Computed values

With r2SCAN+rVV10, we obtain for a neutral C atom on Sb's site in clean GaSb(110) (1.58 nm² cell) (remark: this method missed its lab check) a segregation energy, 6th atomic layer → first (top) atomic layer (negative = favourable) of 0.09 eV, a segregation energy from the sixth atomic layer to the second atomic layer, negative if favourable of -0.33 eV, a segregation energy from the 6th to the 3rd atomic layer, negative if favorable of 0.06 eV and an energy change on moving the atom from the sixth to the fourth layer of -0.06 eV.
Calculations on vacancy-mediated migration of gold in cubic zirconium carbide (ZrC) [Fm-3m] (Zr-site substitutional–vacancy pair, vacancy also on the Zr site) with PBEsol on r2SCAN geometries (remark: not checked against measurements) yield an E_b(solute–vacancy), with E_b > 0 for attraction of 3.95 eV.
Calculations on a C atom (in C5H5; bonded to H and 2 C, and to Si of the surface) of the adsorbed product of the step Si-H* + CoCp2 → Si-C5H5* + CoH(C5H5) on hydrogen-passivated Si(100)-2×1 surface with a single H on every dimer atom (areal coverage of 0.85 per square nanometer) with r2SCAN ΔSCF on r2SCAN+rVV10 geometries (remark: the product may have lower forms) yield a C 1s BE (vs. E_vac of the adsorbate-free surface, one-point calibration to experiment) of 289.06 eV.
With LC-ωPBE-D3(BJ)/SMD//B3LYP-D4, we obtain for the aqueous oxidation of the Ge-Si bond of Ge(OH)-Si at a corner of a ten-atom cage cut from silicon and capped with H, as on a (111) face, with Si elsewhere (a cluster model of SiGe) by peracetic acid (3 additional explicit water molecules, 1 M etchant, stepwise oxidation, alternative to the lowest pathway found) (remark: this method missed its lab check; ωB97M-V's barriers for Ge and SiGe are far above those from measured etch rates) an activation free energy at 25 °C (largest rise from the reactants or any earlier minimum) of 98.9 kJ mol⁻¹.
With r2SCAN meta-GGA, we obtain for an O atom (bonded to 2 Ga and 1 Zn at 1.85 to 1.94 Å) in amorphous oxide of Ga and Zn in the atomic ratio 2:1 (quenched structure 3, no defects) (remark: such values missed their lab check; a learned potential made the glass) an oxygen-17 quadrupolar coupling C_Q of 5.66 MHz and an EFG asymmetry parameter η of 0.13.
With r2SCAN+rVV10, we obtain for a rearranged form of bare monoclinic ZrO2(001), after replacing 0.9 O per nm² by S (1.07 nm² surface cell) a change in the vacuum level from the unmodified surface, with potentials aligned deep in the slab of 0.11 eV.
With rev-vdW-DF2, we obtain for the reaction Co(acac)2* → Co(acac)* + acac* on Si-terminated CoSi2(111) precovered with 4.7 I per nm² (1.49 nm² cell, acac: acetylacetonate) (remark: this method missed its lab check on clean surfaces' barriers; getting through the layer probably has a higher barrier; it binds differently on the clean surface) a transition-state energy relative to that on the clean surface, both referenced to the gas phase of 0.65 eV.
With HSE06 hybrid DFT, we obtain for the Ga_{Al}-H_{i} associate in α-alumina [R-3c] (net magnetization 1 μB (q = 0), 0 μB (q = -1)) (remark: one charge is never the lowest (negative U); such energies were too low in their lab check) a vertical emission energy for radiative electron capture at charge state 0 of 1.31 eV, a vertical electron photoionization energy of the defect in charge state -1 of 5.68 eV, a vertical emission energy for recombination of a valence band hole with the defect in charge state -1 of 2.43 eV and a Franck-Condon photoionization energy for hole release from charge 0 of 6.80 eV.
Calculations on a Zn atom (bonded to 4 O; 2.51 Å from the defect) at an O vacancy holding one H (charge -1; as H on metal; the missing O was bonded to 1 In and 2 Zn; nearest metals Zn at 1.6 Å, Zn at 1.8 Å, In at 1.8 Å, In at 2.8 Å and Zn at 2.8 Å) in amorphous indium gallium zinc oxide with an atomic ratio of In:Ga:Zn = 1:1:4 with HSE06 on r2SCAN geometries (remark: such values missed their lab check; a learned potential made the glass; metals trap two of the electrons, and in HSE06 such forms are almost never as stable as charge +1) yield a nuclear quadrupole coupling constant C_Q of ⁶⁷Zn of -19.4 MHz.
With PBE0-D3(BJ)/SMD//B3LYP-D4 with no outer waters, we obtain for the aqueous conversion of [Ce(C8H4O4)(H2O)8]⁺ (tricapped trigonal prismatic, doublet, ligand bound by 1 carboxyl O) to [Ce(C8H4O4)(H2O)7]⁺ (square antiprismatic, doublet, ligand bound by 1 carboxyl O) (balanced by liquid water; ligand, in any protonation state: phthalate) (remark: not checked against measurements) a standard Gibbs free energy change at 25 °C of -9.5 kJ mol⁻¹.
With r2SCAN meta-GGA, we obtain for an O atom (bonded to 2 In and 2 Zn; 3.39 Å from the defect) at interstitial H (charge +1; as a hydroxyl; nearest metals Zn at 2.4 Å, Zn at 2.5 Å, Zn at 2.5 Å, In at 2.6 Å and Zn at 2.6 Å) in amorphous oxide of In and Zn in the atomic ratio 1:2 (remark: not checked against measurements; a learned potential made the glass; without the cell's charged background, about 0.2 eV higher per unit of positive charge; with the core hole its sign may differ) an initial-state O 1s core-level binding energy shift relative to the O average in the defect-free film of 0.13 eV and a defect-induced initial-state shift in the O 1s binding energy of the same atom of 0.15 eV.
Calculations on an In atom (bonded to 6 O at 2.07 to 2.36 Å) in amorphous oxide of In and Ga in the atomic ratio 3:1 (quenched structure 8, no defects) with r2SCAN meta-GGA (remark: such values missed their lab check, which had only other elements; a learned potential made the glass) yield a ¹¹⁵In quadrupole coupling C_Q (eQV_zz/h) of 249 MHz and an EFG asymmetry parameter η of 0.43.